First-principles data

crystal	symmetry	functional	result
MAB phase Mo₂AlB₂	-	DFT (PBEsol)	formation energy from the elements -0.50 eV/atom
Ga1 Sc2 Te1 (0001) surface	P6₃/mmc, #194	r2SCAN meta-GGA	E_vac − E_F 4.80 eV
PdCO3	P21/m	HSE06+D3	formation energy from the elements -0.91 eV/atom
Ti3Ru2Pd2	I4/mmm	r2SCAN meta-GGA	formation energy from the elements -0.73 eV/atom